DFT results

GGA-PBEsol predicts that Mg₆ZnO₇ [R3̄m] (-2.25% biaxial strain in the (10-10) plane, other dimensions held) has a ⟨dNN⟩ of 2.066 angstrom, a minimum distance from Mg to its nearest neighbors of 2.054 angstrom and a maximum distance from Mg to its first-shell neighbors of 2.094 angstrom.
GGA-PBE gives Mg₄SeTe₃ [P3m1] (+1.5% biaxial strain in the (0001) plane, other dimensions held) a ⟨dNN⟩ of 2.754 angstrom, a minimum distance from Se to its nearest neighbors of 2.604 angstrom and a maximum distance from Se to its first-shell neighbors of 2.728 angstrom.
r²SCAN+rVV10 gives 1T-TiS₂ (+2% biaxial strain in the (0001) plane, other dimensions held) a ⟨dNN⟩ of 2.438 angstrom, a minimum distance from S to its nearest neighbors of 2.438 angstrom and a maximum distance from S to its first-shell neighbors of 2.438 angstrom.
r²SCAN gives lisitsynite (KBSi₂O₆) (+3% uniaxial strain along [001], other dimensions held) a ⟨dNN⟩ of 1.657 angstrom, a minimum distance from K to its nearest neighbors of 2.723 angstrom and a maximum distance from K to its first-shell neighbors of 2.723 angstrom.
GGA-PBEsol gives TiSiO₄ [Cmmm] (+1.5% biaxial strain in the (001) plane, other dimensions held) a ⟨dNN⟩ of 1.842 angstrom, a minimum distance from O to its nearest neighbors of 1.814 angstrom and a maximum distance from O to its first-shell neighbors of 2.033 angstrom.
GGA-PBE predicts that a sheet of C (+3% uniaxial strain along a shortest lattice vector, other dimensions held) has a ⟨dNN⟩ of 1.429 angstrom, a thickness between the outermost atoms of 0.000 angstrom, a minimum distance from C to its nearest neighbors of 1.429 angstrom and a maximum distance from C to its first-shell neighbors of 1.453 angstrom.
PBE+D3(BJ) gives NbPt₂S₂Te₄ [P3m1] (+2% biaxial strain in the (0001) plane, other dimensions held) a ⟨dNN⟩ of 2.625 angstrom, a minimum distance from S to its nearest neighbors of 2.512 angstrom and a maximum distance from S to its first-shell neighbors of 2.548 angstrom.
PBE+D3(BJ) gives TiVS₂Te₂ [P3m1] (on the lattice of MoVS2Te2) a ⟨dNN⟩ of 2.476 angstrom and a ⟨d⟩ from the Ti site to its 6 NNs of 2.580 angstrom.
GGA-PBEsol gives Al₂PAs [R3m] (+2.25% biaxial strain in the (11-20) plane, other dimensions held) a ⟨dNN⟩ of 2.428 angstrom, a minimum distance from As to its nearest neighbors of 2.461 angstrom and a maximum distance from As to its first-shell neighbors of 2.504 angstrom.
GGA-PBE gives InGaAlN₃ [Cm] (+2.4% biaxial strain in the (010) plane, other dimensions held) a ⟨dNN⟩ of 1.989 angstrom, a minimum distance from Al to its nearest neighbors of 1.890 angstrom and a maximum distance from Al to its first-shell neighbors of 2.009 angstrom.
r²SCAN predicts that YSc₄N₅ [Immm] (+3% shear strain between [100] and [010]) has a ⟨dNN⟩ of 2.256 angstrom, a minimum distance from N to its nearest neighbors of 2.237 angstrom and a maximum distance from N to its first-shell neighbors of 2.374 angstrom.
LDA predicts that Ta₂O₅ [Cm] (+1.5% shear strain between [001] and [010]) has a ⟨dNN⟩ of 1.932 angstrom, a minimum distance from Ta to its nearest neighbors of 1.856 angstrom and a maximum distance from Ta to its first-shell neighbors of 2.266 angstrom.
PBE+D3(BJ) predicts that PdPbBi [I4mm] (+1.5% biaxial strain in the (001) plane, other dimensions held) has a ⟨dNN⟩ of 2.963 angstrom, a minimum distance from Bi to its nearest neighbors of 2.929 angstrom and a maximum distance from Bi to its first-shell neighbors of 2.929 angstrom.
GGA-PBEsol gives Co₂PdNi [R3̄m] (-3% biaxial strain in the (0001) plane, other dimensions held) a ⟨dNN⟩ of 2.425 angstrom, a minimum distance from Pd to its nearest neighbors of 2.477 angstrom and a maximum distance from Pd to its first-shell neighbors of 2.798 angstrom.
GGA-PBE gives Co₂Ag₂AlAs [P3m1] (+4.5% uniaxial strain along [0001], other dimensions held) a ⟨dNN⟩ of 2.458 angstrom, a minimum distance from Al to its nearest neighbors of 2.338 angstrom and a maximum distance from Al to its first-shell neighbors of 2.338 angstrom.
GGA-PBE gives Ga4Al4N5P3 [Pm] (-2.25% uniaxial strain along [001], other dimensions held) a ⟨dNN⟩ of 1.991 angstrom, a minimum distance from Ga to its nearest neighbors of 1.960 angstrom and a maximum distance from Ga to its first-shell neighbors of 2.280 angstrom.
GGA-PBEsol predicts that an ultrathin sheet of HfW₂S₃Se₃ (+1% biaxial strain in its plane) has a ⟨dNN⟩ of 2.463 angstrom, a thickness between the outermost atoms of 3.478 angstrom, a minimum distance from W to its nearest neighbors of 2.362 angstrom and a maximum distance from W to its first-shell neighbors of 2.587 angstrom.
GGA-PBEsol predicts that Sc₂AgCu [P4mm] (on the lattice of Ti2AgCu) has a ⟨dNN⟩ of 2.631 angstrom and a ⟨d⟩ from the Sc site to its 14 NNs of 2.921 angstrom.
r²SCAN predicts that an ultrathin sheet of PdNb₂Te₆ (+1.5% biaxial strain in its plane) has a ⟨dNN⟩ of 2.730 angstrom, a thickness between the outermost atoms of 4.177 angstrom, a minimum distance from Nb to its nearest neighbors of 2.830 angstrom and a maximum distance from Nb to its first-shell neighbors of 2.971 angstrom.
GGA-PBEsol gives BaCdF₂Cl₂ [R3̄m] (on the lattice of BaHgF2Cl2) a ⟨dNN⟩ of 2.423 angstrom and a ⟨d⟩ from the Cd site to its 2 NNs of 2.352 angstrom.
GGA-PBEsol predicts that TiCo₂Ni [P4/mmm] (on the lattice of FeCo2Ni) has a ⟨dNN⟩ of 2.457 angstrom and a ⟨d⟩ from the Ti site to its 12 NNs of 2.462 angstrom.
GGA-PBE gives FeNi₂B₃ [C2/m] (+0.75% shear strain between [100] and [010]) a ⟨dNN⟩ of 1.957 angstrom, a minimum distance from Fe to its nearest neighbors of 2.114 angstrom and a maximum distance from Fe to its first-shell neighbors of 2.151 angstrom.
GGA-PBE gives GeSi4C5 [I-4m2] (+2.4% biaxial strain in the (001) plane, other dimensions held) a ⟨dNN⟩ of 1.938 angstrom, a minimum distance from Ge to its nearest neighbors of 2.000 angstrom and a maximum distance from Ge to its first-shell neighbors of 2.000 angstrom.
GGA-PBE gives Au5Sn [R32] (+2% uniaxial strain along [11-20], other dimensions held) a ⟨dNN⟩ of 2.950 angstrom, a minimum distance from Sn to its nearest neighbors of 2.997 angstrom and a maximum distance from Sn to its first-shell neighbors of 3.056 angstrom.
r²SCAN+D3(BJ) predicts that Ga2Ge4O11 [P-1] (on the lattice of In2Ge4O11) has a ⟨dNN⟩ of 1.767 angstrom and a ⟨d⟩ from the Ga site to its 5 NNs of 1.958 angstrom.
GGA-PBEsol gives HfNbNi₂ [P4/mmm] (remark: doubtful) a ⟨dNN⟩ of 2.650 angstrom, a lattice parameter c of 6.239 angstrom and a ⟨d⟩ from the Nb site to its 8 NNs of 2.620 angstrom.
GGA-PBEsol predicts that Si3C2Ge [Imm2] (-4.5% biaxial strain in the (001) plane, other dimensions held) has a ⟨dNN⟩ of 1.922 angstrom, a minimum distance from Ge to its nearest neighbors of 2.284 angstrom and a maximum distance from Ge to its first-shell neighbors of 2.331 angstrom.
r²SCAN gives Cd₂SbTaAs₄ [Pmm2] (on the lattice of Zn2SbTaAs4) a ⟨dNN⟩ of 2.484 angstrom and a ⟨d⟩ from the Cd site to its 4 NNs of 2.565 angstrom.
GGA-PBEsol predicts that an ultrathin sheet of Fe₂PCl (remark: doubtful) has a ⟨dNN⟩ of 2.295 angstrom and a minimum distance from Fe to its nearest neighbors of 2.265 angstrom.
LDA predicts that a sheet of Cl has a ⟨dNN⟩ of 2.538 angstrom, a thickness between the outermost atoms of 3.634 angstrom, a cell length a of 3.477 angstrom, a b-axis length of 3.697 angstrom and a ⟨d⟩ from the Cl site to its 3 NNs of 2.538 angstrom.
GGA-PBEsol gives CdHgSe₂ [P4̄m2] (on the lattice of CdHgS2) a ⟨dNN⟩ of 2.531 angstrom and a ⟨d⟩ from the Se site to its 4 NNs of 2.537 angstrom.
GGA-PBE gives ScZnSi [P6̄m2] (on the lattice of ScAuSi) a ⟨dNN⟩ of 2.636 angstrom and a ⟨d⟩ from the Zn site to its 3 NNs of 2.457 angstrom.